{"formula": "C", "sg": "Fd-3m", "case": "Be on C's site next to a vacancy of C, charge -1, spin 1/2, about Cs symmetry, nucleus: C with 3 C at 1.51 to 1.53 Å, 2.69 Å from the atom with the most spin, mean of 2 alike", "xc": "DD-PBE0 on HSE06 geometries", "isotropic HFCC for ¹³C [MHz]": 80.3, "dipolar part of the ¹³C hyperfine interaction, (A∥ − A_iso)/2 [MHz]": 15.5, "spin-up minus spin-down electron count in the atom's Voronoi cell [electrons]": 0.142}
{"formula": "4H-silicon carbide", "case": "pair made of a titanium atom occupying a silicon lattice site and a phosphorus atom occupying a carbon lattice site, 4H polytype, charge 0, Cs but nearly C3v symmetry, atom: the defect's P, with 3 Si and 1 Ti as neighbours", "xc": "PBEsol at r²SCAN's lattice", "Einstein frequency along the stiffest axis (all other atoms fixed) [cm⁻¹]": 437}
{"formula": "single bismuth atom on the (110) face of tantalum", "xc": "transition-state theory on PBEsol with r²SCAN+rVV10's prefactor", "remark": "the same calculation in r2SCAN+rVV10 missed its lab check on barriers", "jump rate per path along the easiest diffusion direction at 25 °C [s⁻¹]": 550000, "jump rate per path along the easiest diffusion direction at 100 °C [s⁻¹]": 1e+07, "jump rate per path along the easiest diffusion direction at 250 °C [s⁻¹]": 3e+08, "jump rate per path along the easiest diffusion direction at 400 °C [s⁻¹]": 1.9e+09}
{"formula": "sphalerite zinc selenide", "case": "strontium atom occupying a zinc lattice site, chemical potentials referenced to the elemental phases", "xc": "HSE06 hybrid DFT", "remark": "not converged with the cell's size; not checked against measurements", "formation energy (charge +1, Fermi level at VBM) [eV]": -0.90}
{"formula": "abstraction ScBr3(g) + GeH3(g) → ScBr2(g) + GeH3Br(g)", "xc": "r²SCAN-D4//ωB97X-D3(BJ)", "remark": "the same calculation in ωB97M-V missed its lab check on transition metals' reaction enthalpies", "molar reaction enthalpy Δ_rH at T = 298 K [kJ mol⁻¹]": 106.6}
{"formula": "rhodium silicide (RhSi)", "sg": "Pnma, orthorhombic", "case": "Cd in solid solution, rich limits from the elemental reference phases or the onset of spontaneous vacancy formation, neglecting secondary compound phases", "xc": "PBEsol on r²SCAN geometries", "remark": "not checked against measurements", "equilibrium interstitial diffusion activation energy Q in the Rh-rich limit, measured from its lowest-energy site [eV]": 4.74, "equilibrium interstitial diffusion activation energy Q in the Si-rich limit, measured from its lowest-energy site [eV]": 4.68}
{"formula": "O3 adsorbed on a (211) iridium surface already carrying 1.6 acetylacetonate groups per square nanometer", "case": "1.82 nm² cell, acac: acetylacetonate", "xc": "rev-vdW-DF2", "remark": "includes a transfer of charge that depends on the cell, and is probably overstated; an adsorbed state may be short-lived; only a state on top of the layer, and a chemisorbed one may have been missed; it may split as it lands; the layer has a lower arrangement that the search missed; the search may have missed a lower arrangement of the layer", "Bader charge on the adsorbate (net) [e]": -0.49, "ΔΦ (after minus before adsorption) [eV]": 0.60, "wavenumber of the stiffest harmonic adsorbate mode [cm⁻¹]": 1033}
{"formula": "Ga2O3 in the amorphous phase", "case": "Ga atom (bonded to 5 O; 2.62 Å from the defect) at interstitial H (charge +1; as a hydroxyl; nearest metals Ga at 2.5 Å, Ga at 2.5 Å, Ga at 2.6 Å, Ga at 2.8 Å and Ga at 2.8 Å)", "xc": "r2SCAN meta-GGA", "remark": "such values missed their lab check; a learned potential made the glass", "⁷¹Ga quadrupolar coupling constant C_Q [MHz]": 20.7, "EFG tensor asymmetry": 0.17}